DFT results

Formula, Symmetry, Case, Functional, Result
NiZr2P, P2_1/m, biaxially strained by +1.6% in the (001) plane, PBE, d_max from Zr to its first coordination shell 2.866 Å; out-of-plane strain ε_⊥ for the (001) orientation -1.401 %
NaLaZr2O6, Imm2, -1% uniaxial strain along [010], PBEsol, d_max from Zr to its first coordination shell 2.109 Å; mean lateral strain ε_lat 0.204 %
ordered Zr0.25Hf0.75Si, Pm, biaxially strained by -1.2% in the (001) plane, PBE, d_max from Zr to its first coordination shell 2.917 Å; out-of-plane strain ε_⊥ for the (001) orientation 1.024 %
InNiCoZr2, Cmmm, biaxially strained by +1.5% in the (001) plane, PBEsol, d_max from Zr to its first coordination shell 2.723 Å; out-of-plane strain ε_⊥ for the (001) orientation -1.551 %
Ta4ZrC5, C2/m, biaxially strained by +2.4% in the (001) plane, PBE, d_max from Zr to its first coordination shell 2.353 Å; out-of-plane strain ε_⊥ for the (001) orientation -1.198 %
Co5RuZrGe6, Cmm2, biaxially strained by +1.5% in the (010) plane, PBEsol, d_max from Zr to its first coordination shell 3.232 Å; out-of-plane strain ε_⊥ for the (010) orientation -1.104 %
zirconium tetrachloride, P2/c, biaxially strained by -2.4% in the (001) plane, PBE+D3(BJ), d_max from Zr to its first coordination shell 2.669 Å; out-of-plane strain ε_⊥ for the (001) orientation 1.681 %
ZrCe3O8, C2/m, external pressure of 5 GPa, PBEsol, d_max from Zr to its first coordination shell 2.243 Å; volume change -2.285 %
ZrP2S6, Fdd2, biaxially strained by -1.2% in the (100) plane, PBEsol, d_max from Zr to its first coordination shell 2.560 Å; out-of-plane strain ε_⊥ for the (100) orientation 1.580 %
ordered BaHf0.25Zr0.25Ti0.5O3, Amm2, biaxially strained by -2% in the (100) plane, PBE, d_max from Zr to its first coordination shell 2.163 Å; out-of-plane strain ε_⊥ for the (100) orientation 1.284 %
Zr5HfN6, Cm, biaxially strained by -0.8% in the (001) plane, PBEsol, d_max from Zr to its first coordination shell 2.310 Å; out-of-plane strain ε_⊥ for the (001) orientation 0.571 %
HfZrSnSiO8, Pmmm, -, PBEsol, d_max from Zr to its first coordination shell 2.122 Å
NbZrSi2, Pmmm, external pressure of 2.5 GPa, PBEsol, d_max from Zr to its first coordination shell 2.988 Å; volume change -1.702 %
TiHfZrSr3O9, Amm2, external pressure of 5 GPa, LDA, d_max from Zr to its first coordination shell 2.075 Å; volume change -2.564 %
SnZrHf2O8, P1, "ε_[001] = +2.4%, uniaxial", PBEsol, d_max from Zr to its first coordination shell 2.363 Å; mean lateral strain ε_lat -0.644 %
TiZrLaKO6, P2/m, external pressure of 1.5 GPa, PBE, d_max from Zr to its first coordination shell 2.115 Å; volume change -0.919 %